DFT results

- TaReS2Se2 (R3m): PBE+D3(BJ) mean atomic volume 18.7 Å3/atom
- orthorhombic WMoN₂ (Imm2), under uniaxial strain of +2% in the [100] direction: r2SCAN meta-GGA mean atomic volume 10.3 Å3/atom
- trigonal Sn₃Ta₃C₄Ge₂ (P3m1): rev-vdW-DF2 mean atomic volume 18.2 Å3/atom
- orthorhombic CsSnBr3 (Pnma): LAK mean atomic volume 38.1 Å3/atom
- tetragonal La₂NiLiSb₄ (P4̄m2), (100)-plane biaxial strain: -1%: MACE-MPA-0 (machine-learned potential) mean atomic volume 25.1 Å3/atom
- orthorhombic Sm₂Mn₄Pt₃Al₅ (Cmcm): DFT (PBE) mean atomic volume 17.3 Å3/atom
- tetragonal Pb₂NiN₂ (I4/mmm): vdW-DF2 mean atomic volume 20.3 Å3/atom
- orthorhombic Hf₃ZrN₄ (Imm2), under uniaxial strain of -1% in the [010] direction: PET-OMat-S (machine-learned potential) mean atomic volume 11.8 Å3/atom